Simulation summary

- cubic Ba2AuP [No. 225]: r2SCAN+rVV10 F_vib including zero-point energy at 50 K 15 meV per atom, F_vib including zero-point energy at 100 K 6 meV per atom, F_vib including zero-point energy at 200 K -28 meV per atom, F_vib including zero-point energy at 298 K -73 meV per atom, F_vib including zero-point energy at 600 K -257 meV per atom, F_vib including zero-point energy at 1000 K -560 meV per atom
- monoclinic Bi2MgPtO6 [No. 14]: r²SCAN F_vib including zero-point energy at 50 K 59 meV per atom, F_vib including zero-point energy at 100 K 56 meV per atom, F_vib including zero-point energy at 200 K 45 meV per atom, F_vib including zero-point energy at 298 K 26 meV per atom, F_vib including zero-point energy at 600 K -70 meV per atom, F_vib including zero-point energy at 1000 K -254 meV per atom
- RbCeTe2 [R-3m]: r2SCAN+rVV10 F_vib including zero-point energy at 50 K 15 meV per atom, F_vib including zero-point energy at 100 K 6 meV per atom, F_vib including zero-point energy at 200 K -26 meV per atom, F_vib including zero-point energy at 298 K -71 meV per atom, F_vib including zero-point energy at 600 K -252 meV per atom, F_vib including zero-point energy at 1000 K -553 meV per atom
- hexagonal Gd3CdAlS7 [No. 173]: r²SCAN F_vib including zero-point energy at 50 K 36 meV per atom, F_vib including zero-point energy at 100 K 32 meV per atom, F_vib including zero-point energy at 200 K 14 meV per atom, F_vib including zero-point energy at 298 K -14 meV per atom, F_vib including zero-point energy at 600 K -142 meV per atom, F_vib including zero-point energy at 1000 K -370 meV per atom
- cubic Li2RhIn [No. 216]: r²SCAN F_vib including zero-point energy at 50 K 41 meV per atom, F_vib including zero-point energy at 100 K 38 meV per atom, F_vib including zero-point energy at 200 K 22 meV per atom, F_vib including zero-point energy at 298 K -4 meV per atom, F_vib including zero-point energy at 600 K -123 meV per atom, F_vib including zero-point energy at 1000 K -339 meV per atom
- trigonal Sr5Nb4O15 [No. 165]: r²SCAN F_vib including zero-point energy at 50 K 60 meV per atom, F_vib including zero-point energy at 100 K 58 meV per atom, F_vib including zero-point energy at 200 K 47 meV per atom, F_vib including zero-point energy at 298 K 27 meV per atom, F_vib including zero-point energy at 600 K -69 meV per atom, F_vib including zero-point energy at 1000 K -253 meV per atom
- zircon-type LuVO4 [I41/amd]: r²SCAN F_vib including zero-point energy at 50 K 72 meV per atom, F_vib including zero-point energy at 100 K 70 meV per atom, F_vib including zero-point energy at 200 K 60 meV per atom, F_vib including zero-point energy at 298 K 43 meV per atom, F_vib including zero-point energy at 600 K -45 meV per atom, F_vib including zero-point energy at 1000 K -216 meV per atom
- saltonseaite (K3NaMnCl6): r2SCAN+U+rVV10 F_vib including zero-point energy at 50 K 25 meV per atom, F_vib including zero-point energy at 100 K 20 meV per atom, F_vib including zero-point energy at 200 K -2 meV per atom, F_vib including zero-point energy at 298 K -36 meV per atom, F_vib including zero-point energy at 600 K -183 meV per atom, F_vib including zero-point energy at 1000 K -438 meV per atom